We ran r2SCAN+rVV10 on tetrakis(dimethylamido)zirconium adsorbed on a full inhibitor layer of bis(dimethylamino)dimethylsilane (bound by SiMe2(NMe2)2 + H* → SiC4H12N* + C2H7N; 2.1 per nm²), less one molecule per cell, on a-SiO₂ with an OH site density of 4.1 sites/nm² (in-plane cell area 1.45 nm²) (remark: not checked against measurements; one patch of a glass that a learned potential made; the reference layer relaxed to a lower form; the slab has a lower form) and found that its molecular adsorption energy (negative if bound) is -0.77 eV.

When methoxo(methyl)bis(methylcyclopentadienyl)hafnium adsorbed on a full inhibitor layer of acetylacetone (enol) (bound by Hacac + NH2* → C5H7O2* + NH3; 3.4 per nm²) on amorphous Si3N4 with 4.3 NH2 and 4.3 NH per nm² (1.16 nm² cell) is calculated with HSE06-D3(BJ)//r2SCAN+rVV10 (remark: not checked against measurements; one patch of a glass that a learned potential made; the slab has a lower form), the molecular adsorption energy (negative if bound) is -0.83 eV.

When dichlorobis(cyclopentadienyl)hafnium adsorbed on a full inhibitor layer of butanethiol (bound by BuSH → C4H9* + S* + ½ H2; 2.7 per nm²) on bare (110) face of tungsten (in-plane cell area 1.48 nm²) is calculated with r2SCAN+rVV10 (remark: not checked against measurements), the molecular adsorption energy (negative if bound) is -0.90 eV.

We ran r2SCAN+rVV10 on bis(acetylacetonato)dicarbonylruthenium adsorbed on a full inhibitor layer of aniline (bound by aniline → C6H6N* + ½ H2; 1.9 per nm²), less one molecule per cell, on bare (0001) face of ruthenium (in-plane cell area 1.57 nm²) (remark: not checked against measurements) and found that its molecular adsorption energy (negative if bound) is -3.15 eV.